fluorinated α-Al2O3(0001), θ(F) = 10.2 nm⁻², reaction Al* + F* + Ga(NMe2)3(g) → Al(NMe2)* + GaF(NMe2)2(g) at a top Al atom (originally bonded to 3 F and 3 O), in a rebuilt form of the surface, 1.37 nm² cell by rev-vdW-DF2//r2SCAN+rVV10 (remark: not checked against measurements; the starting site has a lower form; the surface has many rebuilt forms, and lower ones may exist) → reaction energy of the ligand's uptake -0.68 eV
fluorinated monoclinic HfO2(-111) surface at a F coverage of 18.3 nm⁻², reaction Hf* + CO(g) → Hf(CO)* at a top Hf atom (originally bonded to already come out onto the surface, 6.3 Å from its site, and has 6 F), in a rebuilt form of the surface, 1.31 nm² cell by ωB97M-V//r2SCAN+rVV10 (remark: not checked against measurements; a state may be metastable; the surface has many rebuilt forms, and lower ones may exist; the surface is metastable, as it has a lower form) → reaction energy of the ligand's uptake -0.24 eV